Calculated properties

Formula, Case, Functional, Remark, Result
amorphous In-Ga-Zn oxide (In:Ga:Zn = 4:1:1), nearest metal to an H on metal at an O vacancy holding one H (charge -1; with two electrons trapped on metals), r²SCAN ΔSCF, not checked against measurements; a learned potential made the glass; most sites may ionize in a larger cell; some sites include a lasting rearrangement of the glass; most sites are probably less stable than at charge +1, Zn 2p ΔBE spread (1σ over the 6 selected sites that are Zn) 0.34 eV
sapphire (alumina), "molybdenum substitutional on aluminum, charge +1, spin 1, about C1 symmetry, nucleus: Al with 6 O at 1.85 to 1.97 Å, 3.28 Å from the atom with the most spin", PBEsol on HSE06 geometries, the isotropic part lacks core polarization, ²⁷Al isotropic hyperfine coupling constant 12.5 MHz; b(²⁷Al) = (A∥ − A_iso)/2 1.05 MHz